* alpha-quartz SiO2, P_Si–Sn_Si, charge 0, spin 1/2, about C1 symmetry, nucleus: O with 1 Si at 1.59 Å and 1 Sn at 1.96 Å, 1.96 Å from the atom with the most spin: HSE06 net p-electron spin within the atom's projector augmented-wave sphere 0.040 electrons
* the reaction CCHC* → CHC* + C* on Rh(211) precovered with 19.7 O per nm², 1.07 nm² cell: optB88-vdW//rev-vdW-DF2 (remark: not checked against measurements; the surface itself rearranges; the layer rearranges into a higher form than its reference, and a lower one may exist; an adsorbed state may be short-lived; may include a further rebuilding of the surface) reaction energy at infinite separation of the adsorbed species 0.61 eV
* Pca2_1 HfO2 (111) slab in vacuum (6 cation layers), polarization along c, 1 OH⁻ adsorbed on the positive surface and 1 H⁺ on the negative surface per 45 Å² cell: r2SCAN+rVV10 (remark: not checked against measurements) eff. coordination no., cation layer 1 from the positive-polarization side 6.1, eff. coordination no., cation layer 2 from the positive-polarization side 6.8, eff. coordination no., cation layer 3 from the positive-polarization side 6.8, eff. coordination no., cation layer 4 from the positive-polarization side 6.8, eff. coordination no., cation layer 5 from the positive-polarization side 6.8, eff. coordination no., cation layer 6 from the positive-polarization side 5.9
* bare Mo(110), band of the antisymmetric C-H stretch of CH3 bonded to three Mo (the lower in wavenumber of 2 such; one mode per cell) at the reacting site after the step AlMe3 → AlMe2* + Me*, 1.1 nm² cell: PBEsol (remark: the product may have lower forms) d_avg of the bonds involved in the stretching mode 1.136 Å
* surface reaction Ta(CH3O)2(NH2)(a) → Ta(CH3O)2(NH)(a) + H(a) on the N termination of ε-TaN(10-11): optB88-vdW//rev-vdW-DF2 (remark: the same calculation in rev-vdW-DF2 missed its lab check; the barrier may be too low, as DFT didn't follow the whole path) E_a from the adsorbed reactant 0.64 eV
* Ga1 N1, Mn_Ga–V_N, ground-state structure at each charge state q: HSE06 (remark: not checked against measurements) algebraically smallest eigenvalue of P_ij, the elastic dipole tensor, in the 0 charge state (positive if the crystal expands) -0.4 eV, P_2 (q = 0), elastic dipole tensor eigenvalue with P_1 ≤ P_2 ≤ P_3 (positive for expansion) -0.3 eV, largest eigenvalue of the defect force-dipole tensor at charge 0 (positive when the defect expands the lattice) 0.1 eV
* non-crystalline Ga-Zn oxide of metal composition Ga:Zn = 1:5, Zn atom (bonded to 4 O; 3.86 Å from the defect) at interstitial H (charge -1; as a hydroxyl; nearest metals Zn at 2.5 Å, Zn at 2.5 Å, Zn at 3.3 Å, Zn at 3.4 Å and Zn at 3.6 Å): LAK on r2SCAN geometries (remark: such values missed their lab check; a learned potential made the glass; it may ionize in a larger cell; metals trap two of the electrons, and in HSE06 such forms are almost never as stable as charge +1) ⁶⁷Zn quadrupole coupling constant (C_Q) 21.1 MHz
* fluorinated monoclinic ZrO2(-111), with 18.0 F per nm², ligand transfer F* + TiCl4 → Cl* + TiFCl3, which hands Cl to a top Zr atom (originally bonded to 5 F and 3 O; already with 1 Cl in place of as many F), 1.33 nm² cell: ωB97M-V//r2SCAN+rVV10 (remark: r2SCAN+rVV10 missed its lab check on barriers; a more strongly bound state lies off this path; the ligand ends on another atom; the saddle may be that of another motion; the starting surface has a lower form; the surface is metastable, as it has a lower form) highest overall barrier between any state and a later state, with the desorption step counted 0.60 eV
* SiGe etching by aqueous HF2⁻ plus NH4⁺ (cluster Si(GeH3)2(OH)-GeH3, Si-Ge bond broken), reactants plus 3 explicit H2O, preformed etchant complex conc. 1 M, associative mechanism: ωB97M-V/SMD//B3LYP-D4 (remark: this method missed its lab check; ωB97M-V's barriers for Ge and SiGe are far above those from measured etch rates) ΔG‡(25 °C, largest rise from reactants or any earlier minimum) 59.5 kJ mol⁻¹, log10 of the Eyring rate constant per bond (s⁻¹) at 25 °C and 1 M preassociated etchant 2.4
* diffusion of the pair of substitutional Mg and a vacancy on Si sites in bulk tetragonal MoSi2: PBEsol (remark: the same calculation in r2SCAN missed its lab check) activation energy for migration 0.83 eV
* Si28B6P4O75 model of BPSG with three B and two P for every 14 Si, reaction Si-O + CH3OH → Si-OCH3 + H-O of one molecule with one Si-O bond, attack on the Si of one SiO4 unit, at a 1.64 Å bond selected for a low-lying product, leaving O attached to 1 P and 1 Si at an angle of 137°: PBE0-D3(BJ) on r2SCAN+rVV10 geometries (remark: the same calculation in r2SCAN+rVV10 missed its lab check on reaction energies; the glass is a bond-switching model) ΔE_r with respect to the isolated gas molecule and the empty glass host (exothermic if < 0) -0.64 eV
* Si(100)-(2×1), with one F on each dimer atom, etch step (*Si)2(*SiF)SiF → the surface without it + SiF2(g) (SiF2 leaving, with its neighbour's F; doped with As; As in place of a subsurface Si, two bonds from the site), 1.18 nm² cell: HSE06-D3(BJ)//r2SCAN+rVV10 (remark: r2SCAN+rVV10 missed its lab check on barriers; a state is metallic, and so sensitive to the k-mesh; for the first to leave a perfect terrace; for very heavy doping, and the dopant's effect is uncertain by about 0.1 eV; its electronic state is in doubt; the saddle may be that of another motion) ΔE‡ 4.02 eV, backward barrier from a reaction intermediate 0.97 eV, maximum energy increase from any state to any later state along the reaction path, counting desorption 4.30 eV